Ir₂Ta₅Ti [P4̄m2, tetragonal]; r2SCAN; DOS at the Fermi level (SOC included) 0.50 per eV per atom; SOC-corrected cohesive energy 7.46 eV/atom
AcCe₂LaN₄ [P2/m, monoclinic]; r2SCAN; DOS at the Fermi level (SOC included) 0.59 per eV per atom
PtY₂Si₃ [P6/mmm, hexagonal]; r2SCAN; DOS at the Fermi level (SOC included) 0.36 per eV per atom; SOC-corrected cohesive energy 5.63 eV/atom
W₅As₄ [I4/m, tetragonal]; r2SCAN; DOS at the Fermi level (SOC included) 0.36 per eV per atom
Ag₃CaBa₂Sb₄ [P4̄m2, tetragonal]; r²SCAN+rVV10; DOS at the Fermi level (SOC included) 0.12 per eV per atom
ordered Hf₀.₂₅Zr₀.₅Ti₀.₂₅ [I4̄m2, tetragonal]; r2SCAN; DOS at the Fermi level (SOC included) 1.35 per eV per atom; SOC-corrected cohesive energy 5.36 eV/atom
FeSbTe [Pmn2₁, orthorhombic]; r2SCAN; DOS at the Fermi level (SOC included) 0.14 per eV per atom
ordered Hf₀.₅Zr₀.₅PS [Imm2, orthorhombic]; r2SCAN; DOS at the Fermi level (SOC included) 0.16 per eV per atom; SOC-corrected cohesive energy 5.49 eV/atom
Ce₃NaRb₄Te₈ [R3̄m, rhombohedral]; r²SCAN+rVV10; DOS at the Fermi level (SOC included) 0.70 per eV per atom
PtPdLa₂ [R3̄m, rhombohedral]; r2SCAN; DOS at the Fermi level (SOC included) 0.54 per eV per atom
Pt₂CoTi [I4/mmm, tetragonal]; r2SCAN; DOS at the Fermi level (SOC included) 0.46 per eV per atom; SOC-corrected cohesive energy 5.64 eV/atom
InMo6Te6 [C2/m]; r²SCAN+rVV10; DOS at the Fermi level (SOC included) 0.39 per eV per atom